First-principles data

According to PET-OMAD-S+D3(BJ) (machine-learned potential), Sr6Ru2ZnO12 (C2/m) (+2.4% biaxial strain in the (001) plane, other dimensions held) has an energy relative to the unstrained cell of 13.17 meV/atom and a mean in-plane stress, positive in tension of 6.174 GPa.

At the GFN1-xTB (tight binding) level, wurtzite GaAs (P63mc) (+3.6% uniaxial strain along [0001], other dimensions held) shows an energy relative to the unstrained cell of 10.65 meV/atom and a uniaxial stress, positive in tension of 3.758 GPa.

According to DFT-PBEsol, HfZrTiN3 (P3m1) (+3% biaxial strain in the (0001) plane, other dimensions held) has an energy relative to the unstrained cell of 35.54 meV/atom and a mean in-plane stress, positive in tension of 16.61 GPa.

According to DFT-PBE, HfZrTiGeO8 (I-4) (+3% biaxial strain in the (001) plane, other dimensions held) has an energy relative to the unstrained cell of 29.81 meV/atom and a mean in-plane stress, positive in tension of 14.30 GPa.

At the PET-MAD-S 1.6 (machine-learned potential) level, ordered In0.5Al0.5Bi (P-4m2) (+2.4% biaxial strain in the (001) plane, other dimensions held) shows an energy relative to the unstrained cell of 10.95 meV/atom and a mean in-plane stress, positive in tension of 1.949 GPa.

According to DFT-PBEsol, Cd3SSeTe (P3m1) (+3% biaxial strain in the (0001) plane) has an energy relative to the unstrained cell of 12.04 meV/atom and a mean in-plane stress, positive in tension of 2.312 GPa.

At the PET-OMat-S (machine-learned potential) level, HfNb2CN2 (P3m1) (-1% biaxial strain in the (11-20) plane) shows an energy relative to the unstrained cell of 3.276 meV/atom and a mean in-plane stress, positive in tension of -4.657 GPa.

At the DFT-PBEsol level, LiNbO3-type LiTaO3 (+1.5% uniaxial strain along [11-20]) shows an energy relative to the unstrained cell of 1.498 meV/atom and a uniaxial stress, positive in tension of 3.068 GPa.

According to PBE+D3(BJ), 2H-WSe2 (-2% biaxial strain in the (0001) plane) has an energy relative to the unstrained cell of 12.28 meV/atom and a mean in-plane stress, positive in tension of -5.056 GPa.

At the DFT-PBE level, ordered Mg0.25Zn0.75O (Cm) (+2.4% biaxial strain in the (100) plane, other dimensions held) (remark: doubtful: it includes the strain energy of another functional's geometry) shows an energy relative to the unstrained cell of -9.765 meV/atom.

According to DFT (r2SCAN), ordered Rb0.5K0.5H2N (Pm) (-1.5% uniaxial strain along [100]) has an energy relative to the unstrained cell of 0.379 meV/atom and a uniaxial stress, positive in tension of -0.396 GPa.

At the MACE-MPA-0+D3(BJ) (machine-learned potential) level, β-Y2Si2O7 (-1.6% biaxial strain in the (100) plane) shows an energy relative to the unstrained cell of 3.786 meV/atom and a mean in-plane stress, positive in tension of -2.890 GPa.